Simulation summary

CuInSnS4 thiospinel (Imma) was studied in HSE06 with spin-orbit coupling, where its conduction-band density of states mass md* on the n-type side equals 0.62 m_0 and its calculated difference between the lowest direct and fundamental band gaps (E_dir − Eg) equals 0.18 eV.